Computed values

Q: What does PBEsol give for orthorhombic TiNb4In intermetallic (Cmmm)?
A: The B0 is 156 GPa.

Task: estimate the r2SCANh result for triclinic Ag8Zn3Sc4VF28 (P-1).
Answer: ΔEf -2.78 eV per atom

Q: What does r2SCAN+D4 give for tetragonal TmBi2O4I (P4/mmm)?
A: The rigidity modulus is 45 GPa and the elastic modulus (E) is 114 GPa.

Task: estimate the BEEF-vdW, on RPBE's structures result for the (010) surface of orthorhombic niobium germanide Nb5Ge (Cmmm).
Answer: H adsorption energy (BEEF-vdW) -0.72 eV

Q: What does r²SCAN give for the (103) surface of tetragonal Ta2Mn intermetallic (I4/mmm) (no spin)?
A: The surface formation energy is 2.93 J m-2.

Q: What does HSE06+TS (on r2SCAN+rVV10's structures) give for hexagonal Ge3Sb2O9 (P6_3/m) (scheme: MBD-FI, parts: layers)?
A: The HSE06 exfoliation energy E_exf with TS dispersion correction is 37.6 meV Å⁻².

Task: estimate the r²SCAN result for the (310) surface of tetragonal scandium silicide Sc3Si (P4_2/n).
Answer: surface formation energy 1.43 J m-2

Q: What does r2SCAN+rVV10 give for orthorhombic barium zincate (Cmcm)?
A: The density is 6.38 g cm⁻³, the decomposition energy (negative if stable) is -11 meV atom⁻¹ and the energy of cohesion is 4.72 eV per atom.

Q: What does r2SCAN+rVV10 give for CaAl2Se4 (Cccm)?
A: The volume per atom is 24.9 Å3/atom.

Task: estimate the HSE06 result for orthorhombic NbSb3O7 (C222_1).
Answer: calculated smallest direct band-gap energy Eg,dir 2.21 eV and calculated band gap with SOC 2.06 eV

Task: estimate the band alignment in G0W0 (on r2SCAN's bands) result for the (100) surface of monoclinic sodium tellurite (P2_1/c) (remark: about 0.5 eV more on a face of like energy).
Answer: G0W0 ionization potential 6.12 eV and G0W0 electron affinity of the most stable surface 0.68 eV

Q: What does r2SCAN+rVV10 give for monoclinic Ag2CdSiTe3S (Cm)?
A: The net magnetization is 0.00 μB per atom.

Task: estimate the r²SCAN result for the (221) surface of tetragonal RhCuBe2 intermetallic (P4/mmm).
Answer: WF 4.54 eV

Q: What does HSE06 give for triclinic Be8Al8VSi7N24 (P1)?
A: The calculated bandgap is 2.94 eV.

Q: What does r²SCAN give for trigonal Y3PtAg2 intermetallic (P-3m1)?
A: The ΔEf is -0.66 eV per atom.

Q: What does r2SCAN+rVV10 give for FeB-type zirconium monogermanide?
A: The ΔEf is -0.91 eV per atom.